Simulation summary

[r²SCAN] Cu4CoSnSiS7 in P1, No. 1 (remark: not the ground state): me* = 1.69 m₀
[PBEsol] Ba2SrSn2Sb4(010) slab in C2/m, No. 12, thickness t = 10.7 Å: work function Φ = 3.31 eV
[WC] Ba2AuN(11-20) slab in R-3m, No. 166, thickness t = 10.0 Å: VBM depth below vacuum = 2.11 eV
[rVV10] Pt2Se3Te in P2/m, No. 10, atomically thin sheet, 1L: VBM depth below vacuum = 5.26 eV